Simulation summary

[r2SCAN+rVV10] Ag2Te (silver telluride) (P4212): density = 7.51 g/cm³ [expt.: Ag2Te (hessite, III, monoclinic, P21/c): density 8.405 g/cm³ (298 K, X-ray density)]
[r2SCAN meta-GGA] Sr6Ga2RuO12 (C2/m): electron density of states mass = 5.9 m_e, effective density of conduction states at 300 K = 3.6e+20 per cm³, distance to the next conduction band of its spin = 0.67 eV, hole mass = 16 m_e, hole density of states mass = 16 m_e, effective density of valence states at 300 K = 1.6e+21 per cm³
[r2SCAN meta-GGA] Mg2Rh3Ga5 (C2/c): nearest neighbours (Rh–Ga) = 2.44 Å, nearest neighbours (Mg–Rh) = 2.75 Å
[r2SCAN meta-GGA] SrGeP2 (I-42d): bulk modulus = 53 GPa
[r2SCAN+U] Cu4PtO5 (P2/m): states at the Fermi level per eV per atom of its element (Cu 3d) = 0.43, states at the Fermi level per eV per atom of its element (Pt 5d) = 0.30, states at the Fermi level per eV per atom of its element (O 2p) = 0.15
[r2SCAN+U] Rb7EuFe6O2(PO4)8 (P-1): volume = 14.8 Å³ per atom
[r2SCAN meta-GGA] Mo6Fe3PtN2 (P21): magnetisation = 0.60 T, spin polarisation at Fermi level = -40 %
[r2SCAN meta-GGA] HoZnPO (R-3m): volume = 16.1 Å³ per atom
[r2SCAN+rVV10] La4NiTe3 (Cmmm): field gradient Vzz (Ni) = -8.59 ×10²¹ V/m², field gradient's asymmetry (Ni) = 0.39, quadrupole coupling size (Ni) = 33.6 MHz, highest NQR line (Ni) = 17.2 MHz
[r2SCAN+rVV10] C6H10INO2 (P-1): shear modulus = 6.3 GPa, Young's modulus = 16.1 GPa, Poisson ratio = 0.28, density = 2.16 g/cm³, hydrostatic bulk modulus = 11.6 GPa, universal anisotropy index = 1.8
[r2SCAN meta-GGA] Sc5MgZn6 (Immm): elastic constant (C44) = 71.0 GPa, elastic constant (C55) = 27.2 GPa, elastic constant (C66) = 73.6 GPa
[r2SCAN+rVV10 shifted to the HSE06 gap] C12H16N2OS (P-1): onset of direct absorption at 1 per μm = 4.49 eV, computed onset above band gap = 0.31 eV, onset of direct absorption at 10 per μm = 4.64 eV, direct absorption at 589 nm = 0.00 per μm, efficiency of an ideal solar cell 0.5 μm thick by direct absorption = 0.0 %
[HSE06 hybrid DFT] CuAuO2 (I4122): computed least direct gap = 0.93 eV
[r2SCAN+rVV10] K2AuBr7 (I4/mmm): nearest neighbours (Au–Br) = 2.46 Å, nearest neighbours (Br–Br) = 2.55 Å, nearest neighbours (K–Br) = 3.95 Å
[r2SCAN meta-GGA] Sm2Zn(SO4)2(TeO3)2 (P-1): electrons per atom (filled shells, Sm 5d) = 1.1, band centre from the valence band top (filled shells, Sm 5d) = -3.47 eV, electrons per atom (filled shells, Zn 3d) = 9.9, band centre from the valence band top (filled shells, Zn 3d) = -3.92 eV, electrons per atom (filled shells, Te 5s) = 1.3, band centre from the valence band top (filled shells, Te 5s) = -7.74 eV
[r2SCAN+rVV10] Y4ZnTe3 (Cmmm): states at Fermi level with spin-orbit coupling = 0.33 per eV per atom